Crystal; Symmetry; Case; Functional; Remark; Result
BiK₂CsF₆; R3; -; r2SCAN; -; "softest optical mode frequency at q = 0 (negative if unstable) 56.69 1/cm; ε∞ (isotropic average) 2.157; n∞ (orientational average) 1.469; birefringence Δn (ne − no) -0.020"
Zn₂CdSe₃; P3m1; under an applied pressure of 4.5 GPa; LDA; -; mean atomic volume 22.2 A^3/atom
HfIr3; Pm-3m; -; r2SCAN; -; "maximum zone-centre vibrational frequency of the computational cell 193.0 1/cm; isotropic Poisson ratio (VRH) 0.265; speed of sound (longitudinal, polycrystalline) 5.088 km/s; transverse sound velocity vt of the polycrystalline aggregate 2.877 km/s; ΘD (elastic) 383.6 K"
CdHgZn2TeSe3; Cm; -; r2SCAN; -; me* 0.07 mₑ
Sc₂Sr₂O₅; C2/m; under an applied pressure of 2.5 GPa; GW (G0W0@r²SCAN); -; calculated minimum direct band gap 5.422 eV
ordered Cd₀.₅Mg₀.₅S₀.₅Se₀.₅; R3m; (0001) biaxial strain, ε = +1.5%; PBEsol; doubtful; static εr 8.8
ordered Ta₀.₅Nb₀.₅Mo; Pm; -; vdW-DF-cx; -; "average DOS within approximately ±0.2 eV of the Fermi level 0.654 states/eV per atom; average vF 6.114 10⁵ m/s"
IrRuLaB₂; I-4m2; -; mBEEF; -; formation enthalpy -0.60 eV/atom
AlB₃N₄; Pm; -0.5% strain applied along the [001] axis; r²SCAN+rVV10; -; "longest N bond length in the first coordination shell 1.628 Å; average lateral strain 0.050 %"
ordered WSe₀.₇₅S₀.₇₅Te₀.₅; P1; -; r²SCAN+rVV10; -; hole effective mass (harmonic mean over directions) 0.870 mₑ
In₂PdLi; Fm-3m; -; PBEsol; -; mean atomic volume 17.3 A^3/atom
Mg₂BaO₃; Immm; (100) biaxial strain, ε = +1.6%; PBE0; -; calculated bandgap energy 5.41 eV